alpha-aluminum oxide (R-3c, #167), Ta_{i}, overall spin moment 0 μB when the defect charge is +3, 1 μB when it is +2, metastable arrangement when it is +2 by HISS (remark: one charge is never the lowest (negative U); it has rearranged away from the named sites) → total mass-weighted distortion ΔQ (+3/+2) 1.35 amu^½ Å, largest atomic displacement between the +3 and +2 charge states 0.09 Å